Calculated properties

formula, symmetry, system, functional, remark, result
Cr3Si-type Nb3Pt, -, "point defect Ca_{Pt}, site fraction 1/8", DFT-r2SCAN, -, substitutional energy 5.04 eV
hexagonal BMg2N3Zn, P6_3/mmc, -, DFT-PBEsol, doubtful, static k value 9.1